{"compound": "amorphous indium gallium oxide with an atomic In:Ga ratio of 2:1", "system": "In atom (bonded to 6 O; 2.59 Å from the defect) at interstitial H (charge -1; as a hydroxyl; nearest metals In at 2.5 Å, Ga at 2.5 Å, In at 2.6 Å, In at 2.6 Å and In at 2.9 Å)", "method": "DFT-r2SCAN", "remark": "not checked against measurements; a learned potential made the glass; it may ionize in a larger cell; metals trap two of the electrons, and in HSE06 such forms are almost never as stable as charge +1; includes a lasting rearrangement of the glass; without the cell's charged background, about 0.2 eV higher per unit of positive charge; with the core hole its sign may differ", "initial-state In 1s binding energy relative to the average for indium in the defect-free film [eV]": -0.26, "change in the atom's initial-state In 1s binding energy on introducing the defect [eV]": 0.17}
{"compound": "rs-AlN with 16.7 cation% Lu", "system": "cell and ions relaxed to zero stress, single Al40Lu8N48 SQS cell", "method": "r2SCAN+rVV10", "effective coordination number of Al": 5.8, "average bond length of Al [angstrom]": 2.055, "effective coordination number of Lu": 5.9, "average bond length of Lu [angstrom]": 2.210, "effective coordination number of N": 5.7, "average bond length of N [angstrom]": 2.074}